Within DFT (HSE06), triclinic Fe<sub>9</sub>O<sub>10</sub> [P-1] is found to have a HSE06 starting-point band gap for G0W0 of 1.72 eV.
Within DFT (HSE06), CuCdO2 [Cmme] (start: HSE06) is found to have a HSE06 starting-point band gap for G0W0 of 1.74 eV.